[r²SCAN] orthorhombic MnB₄O₇ (manganese tetraborate) in Pmn2₁, orthorhombic: magnetic moment = 0.42 μB per atom
[PBE+U] orthorhombic PbVBO₄ in Cmce, orthorhombic: magnetic moment = 0.29 μB per atom
[PBE] tetragonal LuFeIn₃ in P4/mmm, tetragonal: magnetic moment = 0.13 μB per atom
[PBE] tetragonal Sr₂MnFeO₆ in P4/mmm, tetragonal: magnetic moment = 0.67 μB per atom
[PBE] Lu3Cr2Si3 in Cmcm: magnetic moment = 0.55 μB per atom
[PBEsol] hexagonal MnSe (manganese(II) selenide) in P6₃/mmc, hexagonal, biaxially strained by +1.2% in the (112̄0) plane (remark: not the ground state): magnetic moment = 1.99 μB per atom
[r²SCAN] rhombohedral K₄CrPtF₁₂ in R3̄m, rhombohedral: magnetic moment = 0.11 μB per atom
[PBE] rhombohedral LuFeCrO₄ in R3m, rhombohedral, under uniaxial strain of +3.6% in the [0001] direction: magnetic moment = 1.07 μB per atom